At the PET-MAD-S 1.6+D3(BJ) (machine-learned potential) level, monoclinic BiSb3Se2Te4 (space group Pm) shows a bulk elastic modulus of 29 GPa.
According to PBEsol, KInP2S7 (space group C2) (-1.5% biaxial strain in the (010) plane) (remark: doubtful) has a hole effective mass (harmonic mean over directions) of 1.037 m₀.
According to MACE-MPA-0 (machine-learned potential), cubic O4Zn3 (space group Fd-3m) (+2.4% biaxial strain in the (111) plane) has a volume of 11.4 Å³/atom.
At the LDA level, wurtzite AlAs (space group P63mc) shows an elastic-constant Debye temperature T_D of 381.2 K. In the lab, AlAs (sphalerite, F-43m) shows a Debye temperature of 417 K.
According to r2SCAN, a 2D sheet of SeTeW (+2.4% biaxial strain in its plane) (remark: without LO-TO splitting) has a top zone-centre optical mode of 274 cm-1.
According to PBE, zinc-blende MgO has a relative energy vs. the wurtzite polymorph of 33.22 meV/atom.
At the PBEsol level, monoclinic ordered Hf0.5Ti0.5Si (space group P21/m) (-0.8% biaxial strain in the (001) plane) shows a maximum first-shell Ti–neighbour separation r_max of 2.815 Å and a lattice strain perpendicular to the (001) planes of 0.709 %.
According to LDA, a 2D sheet of ordered GeS0.5Se0.5 (+2.4% biaxial strain in its plane) has a valence band maximum below the vacuum level of 4.86 eV.
According to PBEsol, hexagonal CoW (space group P-6m2) (on the lattice of WRu) has a softest optical mode frequency at q = 0 (negative if unstable) of 122.1 cm-1.
At the PBE level, Ge6S5Se (space group P-3m1) shows a formation enthalpy of -0.22 eV per atom.
At the PBEsol level, Nb4C3Hf (space group P63/mmc) shows a volume of 13.4 Å³/atom.
At the PBE level, orthorhombic Cr2HfN4Zr (space group Cmmm) shows a unit-cell edge length a of 6.268 Å, a length of lattice vector b of 8.776 Å, a lattice parameter c of 3.130 Å, a density of 8.289 g cm⁻³, a mean nearest-neighbour distance of 2.190 Å and a shortest Zr nearest-neighbour distance of 2.209 Å.